Calculated properties

OFR2 gives a neutral Ga-on-Mg antisite in Mg4LaGa3 (space group P4/mmm) (32-atom cell) a density of states within about 0.4 eV of the Fermi level of 0.330 states/eV per atom. optB88-vdW gives Ca2MgCo2 (space group C2/m) a density of states within about 0.4 eV of the Fermi level of 0.873 states/eV per atom, a spin polarisation near the Fermi level of -34.17 % and a largest spin moment on one atom of 0.870 μB.